- silicon (Si) in Fd-3m, ordered B-for-Si substitution (1 per 32 Si sites), I-43m Si31B cell, zero net charge, [111] tensile loading, transverse and shear stresses relaxed: r2SCAN meta-GGA interatomic distance of the most elongated Si-B neighbor pair at 0% strain in tension 2.069 Å, interatomic distance of the most elongated Si-B neighbor pair at 1% strain in tension 2.082 Å, interatomic distance of the most elongated Si-B neighbor pair at 2.5% strain in tension 2.099 Å, interatomic distance of the most elongated Si-B neighbor pair at 5% strain in tension 2.135 Å, interatomic distance of the most elongated Si-B neighbor pair at 7.5% strain in tension 2.184 Å, interatomic distance of the most elongated Si-B neighbor pair at 10% strain in tension 2.242 Å
- amorphous In-Ga-Zn-O (In:Ga:Zn = 1:2:1), Zn atom (neighbours O at 1.91, 1.94 and 2.00 Å; H at 1.71 Å; nearest metal Ga at 2.86 Å; 1.71 Å from the defect) at an O vacancy holding two H (charge +2; as one H on metal and a hydroxyl; the missing O was bonded to 1 Ga and 3 Zn; nearest metals Zn at 1.8 Å, Zn at 1.9 Å, Zn at 2.1 Å, Ga at 2.4 Å and In at 3.4 Å): LAK ΔSCF on r²SCAN geometries (remark: not checked against measurements; a learned potential made the glass; without the cell's charged background, about 0.2 eV higher per unit of positive charge) Zn 2p XPS binding energy shift vs. the mean over Zn atoms in the defect-free film 0.38 eV